Computed values

Compound; Space group; Case; Functional; Result
zircon-type thorium germanate(310); -; -; r²SCAN; surface energy 1.1 J/m2
LiNbO3-type lithium tantalate; -; Rh replacing Ta (RhTa); the study of a defect (r2SCAN, against HSE06's band edges); defect's formation energy in mid-gap, under the growth that favours it 1.16 eV
Y12Co6Si; Im-3; (110) surface; r²SCAN; surface energy 1.2 J/m2
TiZn2In; P4/mmm; -; r2SCAN+rVV10; "density 7.49 g/cm³; energy above competing phases -6 meV/atom; cohesive energy 2.97 eV/atom; states at Fermi level 0.41 per eV per atom"
Ni8Zn; I4/mmm; -; r²SCAN; volume 11 Å³/atom
Fe2Co5Sn(201); Pbam; -; r²SCAN; work function 4.6 eV
Zn4O(AsO4)2; P21/c; -; r²SCAN; bulk modulus 107 GPa
ScTi4N4; I4/m; -; r²SCAN; "density 4.94 g/cm³; energy above competing phases 38 meV/atom; cohesive energy 6.48 eV/atom; states at Fermi level 0.32 per eV per atom"
CrTiTaO6; P42nm; -; r2SCAN+U; "density 6.48 g/cm³; energy above competing phases -1 meV/atom"
ordered Mg0.5Cd0.5Te; P-4m2; -; the study of doping limits (r2SCAN, against HSE06's band edges); "n-type doping limit below the conduction-band bottom -0.08 eV; p-type doping limit above the valence-band top 0.09 eV; higher doping limit 0.09 eV"
Gd5Pb3; P63/mcm; -; r2SCAN+rVV10; "shear modulus 36 GPa; Young's modulus 89 GPa"
BaAu2Zn3(101); C2/m; -; r²SCAN; surface energy 0.7 J/m2